Formula; Space group; Case; Functional; Remark; Result; measured
Sc3AuAl2; -; (110)-oriented film, thickness ~10 Å, Ga replacing the outermost Al atoms; HISS+SOC; -; calculated band gap 0.00 eV; -
LaY2In; I-4m2; (100) surface, 4.8 Å film; r2SCAN+SOC; doubtful: it includes the strain energy of another functional's geometry; surface formation energy 0.79 J m⁻²; -
TiWRu3Co3; P-4m2; Hf substituting for Ti, 1 in 4; r2SCAN+rVV10+SOC; -; substitution energy E_sub 0.14 eV; -
(100) V4Ru4Ir5 surface; I4/m; slab thickness = 9.7 Å; GGA-PBEsol; -; workfunction 4.62 eV; -
Sr2NiO3Cl; -; (100)-oriented film, thickness ~8 Å, Mn replacing the outermost Ni atoms; HSE12; -; valence band maximum below the vacuum level 5.14 eV; -
In6Ga2TeSe7; -; 2D form; r2SCAN+D3(BJ); doubtful; valence band maximum below the vacuum level 6.04 eV; -
YAsTe; P4/nmm; neutral Te vacancy, 48-atom cell; r2SCAN meta-GGA; -; average DOS within approximately ±0.4 eV of the Fermi level 0.220 states/eV per atom; -
W4B3; -; (010)-oriented film, thickness ~8 Å, Mo replacing the outermost W atoms; GGA-PBEsol; -; workfunction 4.53 eV; -
(100) InGaPSb surface; Pmm2; slab thickness = 10.5 Å; rev-vdW-DF2; -; valence band maximum below the vacuum level 4.46 eV; -
TaW2Mo3; P4/mmm; neutral antisite tungsten on the tantalum sublattice (W_Ta), 24-atom cell, μ_i = μ_i(pure element); r2SCAN meta-GGA; -; defect formation enthalpy ΔH_f 0.51 eV; -
GaAl2PAs2; Immm; -; vdW-DF-cx; -; calculated band gap 0.00 eV; -
Ta6Ru5Rh; -; (100) film, about 12 Å thick ({110} on the underlying tetragonal axes), with Co for the outermost Ru; HSE06 hybrid DFT; -; calculated band gap 0.00 eV; -
AlAs; -; neutral oxygen interstitial (O_i), calculated in a cell of 32 atoms; HSE06@PBE; -; "calculated largest energy gap near the Fermi level 1.960 eV; calculated energy separation between the highest filled and lowest empty states 1.960 eV"; undoped AlAs (cubic, F-43m): band gap = 2.16 eV (indirect)
Sc2Pd4Zn3; C2/m; -; GGA-PBEsol; -; average DOS within approximately ±0.4 eV of the Fermi level 0.358 states/eV per atom; -
Ba2SH2; P-3m1; Sb substituting for S, 1 in 6; WC; -; "net spin magnetisation per cell 1 μB; maximum local spin moment 0.352 μB"; -
CrCuAl2; P4/mmm; nickel atom occupying a chromium lattice site (Ni_Cr), 1 of 8 replaced; r2SCAN meta-GGA; doubtful; substitution energy E_sub -0.86 eV; -